Calculated properties

With r2SCAN+rVV10, we obtain for Sn on As's site in In3AlAs4 in P-43m (an ordered alloy) a distance from the Sn atom to its nearest neighbour, Al (charge 0) of 2.61 Å and a displacement of the Sn atom from the lattice site (charge 0) of 0.10 Å. With DFT-HSE06, we obtain for Sn at the As position in CuAu-I Ga0.5Al0.5As (an ordered alloy) (remark: this charge state isn't settled) a distance from the Sn atom to its nearest neighbour, Al (charge +1) of 2.58 Å and a displacement of the Sn atom from the lattice site (charge +1) of 0.14 Å.